[DFT (r2SCAN)] ScZr2Ni4Si4 (scandium zirconium nickel silicide) (Immm): second-order elastic constant C11 = 308 GPa, second-order elastic constant C12 = 112 GPa, second-order elastic constant C13 = 97.2 GPa, second-order elastic constant C22 = 284 GPa, second-order elastic constant C23 = 84.8 GPa, second-order elastic constant C33 = 336 GPa
[r²SCAN+rVV10] CuVP2S6 (P1): second-order elastic constant C24 = -0.1 GPa, second-order elastic constant C25 = 0.8 GPa, second-order elastic constant C26 = 1.7 GPa, second-order elastic constant C34 = -0.2 GPa, second-order elastic constant C35 = 0.6 GPa, second-order elastic constant C36 = -0.8 GPa
[DFT (r2SCAN)] Ba2AcRhO6 (barium actinium rhodium oxide) (C2/m): DOS at E_F with SOC = 0.29 per eV per atom
[DFT (r2SCAN)] Ni14RuGa intermetallic (Amm2): Ga 4p orbital occupancy per atom = 2.6, Ga 4p-band center vs. E_F (occupied states) = -4.49 eV